Computed values

Formula; Symmetry; Method; Result
Hg2SeIBr; C2/m, no. 12; r²SCAN+rVV10; theoretical bandgap energy 1.4 eV
TiZrSi4; Amm2, no. 38; r2SCAN; B_0 133 GPa